Calculated properties

* PdCuGa6 (space group C2/m): r2SCAN nearest neighbours (Cu–Ga) 2.53 Å, nearest neighbours (Ga–Ga) 2.53 Å, nearest neighbours (Pd–Ga) 2.54 Å
* La4SnGeO (space group Cmcm): r2SCAN electrons per atom (filled shells, O 2p) 4.7, band centre from the Fermi level (filled shells, O 2p) -5.25 eV
* orthorhombic LaNpN3 (space group Imma): r2SCAN distance to the next valence band of its spin 0.17 eV
* rhombohedral BaAuAl2 (space group R3m): r2SCAN volume 27 Å³ per atom